Calculated properties

Tl-doped Si$_3$Ge (P-4m2, 1.5×10²¹ cm⁻³, 12.5% of Ge sites substituted), ordered alloy, neutral dopants in a periodic supercell, undoped r2SCAN lattice parameters, without SOC by r2SCAN (remark: not checked against measurements) → E$_{VBM}$ − E$_F$ of the pure host at equal hole concentration with a homogeneous compensating background charge 0.428 eV
4H-carborundum, Cd-for-Si substitution, 4H polytype, charge 0, spin 1, on the hexagonal site of Si, about Cs symmetry, nucleus: Si with 4 C at 1.84 to 1.89 Å, 1.84 Å from the atom with the most spin, mean of 2 alike by HSE06 (remark: the isotropic part lacks core polarization) → ²⁹Si principal hyperfine coupling constant (smallest in magnitude) 10.0 MHz, intermediate-magnitude principal value of the ²⁹Si hyperfine tensor 10.6 MHz, largest-magnitude principal value of the ²⁹Si hyperfine tensor 10.7 MHz
a-In-Ga-O (cation ratio In:Ga = 3:1), In atom (bonded to 5 O at 2.00 to 2.23 Å), pristine structure from quench run 6 by HSE06 on r2SCAN geometries (remark: such values missed their lab check, which had only other elements; a learned potential made the glass) → ¹¹⁵In quadrupole coupling C_Q (eQV_zz/h) 254 MHz
reaction Al(CH$_3$)$_3$* → Al(CH$_3$)$_2$* + CH$_3$* on the Al/Rh termination of RhAl(110) precovered by Cl at 5.9 per nm², supercell area of 1.01 nm² by harmonic transition-state theory on RPBE//rev-vdW-DF2 (remark: the layer rearranges into a higher form than its reference, and a lower one may exist; the reactant is unbound in this method, so this means little) → log10 of the forward rate coefficient in s⁻¹ at 200 °C 12.8, log10 of the forward rate coefficient in s⁻¹ at 300 °C 12.9, log10 of the forward rate coefficient in s⁻¹ at 400 °C 13.0
aqueous conversion of [CdBr(H2O)5]⁺ (distorted octahedral, singlet) to [CdBr(H2O)3]⁺ (tetrahedral, singlet), balanced with H2O(l) by LC-ωPBE-D3(BJ)/SMD//B3LYP-D4 with no outer waters (remark: not checked against measurements) → standard Gibbs energy change at 25 °C 6.1 kJ/mol
first transition state for Hf-O bond cleavage by HF with H$_3$O⁺ in the HfO$_2$ cluster model HfF$_3$-OHf(OH)$_3$ in water, 3 further explicit waters, etchant at 1 mol/L, its parts already together, a path on which the metal first binds the new group; at this point: Hf-F forms by ωB97M-V/SMD//B3LYP-D4 → Wiberg bond order between the central Hf and the leaving O 0.49, IAO atomic charge at the Hf centre 1.90 e, leaving-oxygen IAO charge -0.80 e, Hf-F WBO (bond being formed) 0.10
zinc-blende GaP in F-43m, interstitial Mo, in the lowest form on its migration path by HSE06 (remark: not checked against measurements) → isotropic elastic dipole in charge state 0 (positive for lattice expansion) 3.3 eV
SiHCl$_3$ on hydroxyl-covered β-Ga$_2$O$_3$(010), terminal OH density 5.8 nm⁻², bridging OH density 5.8 nm⁻², coverage 0.73 per nm², reacted: split into SiHCl2 (on O) and Cl (on Ga), 1 Si-Cl bond opened by RPBE-D3//r2SCAN+rVV10 (remark: not checked against measurements; other products may be lower) → reactive adsorption energy relative to the gas-phase molecule (negative = exothermic) -1.27 eV